[r2SCAN meta-GGA] MgPd2Sn in Fm-3m: DOS at E_F = 0.33 per eV per atom
[r2SCAN+rVV10] SrLa2InO in P4/mmm: DOS at E_F = 0.42 per eV per atom